Simulation summary

[HSE06 ΔSCF on r2SCAN+rVV10 geometries] pristine (001) facet of m-HfO2, surface Hf atom (bonded to 4 O, and to N of the adsorbate; 0.6 Å below the adsorbate-free surface's top heavy atom) beside intact adsorbed SiMe3(NMe2), surface concentration Γ = 0.95 nm⁻² (remark: its lab check passed, but had no case like this; the surface is metastable, as it has a lower form; its calibration, in a metal, may not carry over; a bond of the surface opens; less sure for a transition metal in a compound): Hf 4f7/2 binding energy (referenced to the vacuum level of the adsorbate-free surface, calibrated to one measured line) = 22.16 eV